DFT results

I4/mmm NbPd₃ (001)/I4₁/amd Mg₂NF (001) interface by r2SCAN+rVV10 with HSE06 band edges (remark: this method failed a lab check: a barrier's change between two metals on one substrate) -> electron injection barrier 0.98 eV, hole injection barrier 2.69 eV
trimanganese silicide on top of a-HfO₂ by r²SCAN (remark: a learned potential made the glass; this method failed a lab check: effective work function on HfO₂) -> effective work function 3.975 eV